Calculated properties

Task: estimate the r2SCAN+rVV10 result for initially clean a-HfO$_{2}$ with substitutional S_O at an areal density of 5.0 nm⁻² (in-plane supercell area: 1.20 nm2) (remark: a rebuilt layer, which a real surface needn't reach; from a provisional projection; one patch of a glass that a learned potential made).
Answer: mean S-Hf ICOHP for added S bonded to 3 Hf -3.81 eV and average covalent bond order ICOBI between S and Hf for newly added S bonded to 3 Hf 0.65